{"compound": "CaAgZnSi2", "space_group": "I-4m2", "system": "-1.5% biaxial strain in the (001) plane", "method": "PBEsol", "average DOS within approximately ±0.2 eV of the Fermi level [states/eV per atom]": 0.192, "strain energy E_s [meV atom⁻¹]": 3.957, "average in-plane normal stress (+ tensile, − compressive) [GPa]": -2.309}
{"compound": "hexagonal Sc2PBi", "space_group": "P6_3/mmc", "method": "PBEsol", "average DOS within approximately ±0.2 eV of the Fermi level [states/eV per atom]": 0.661}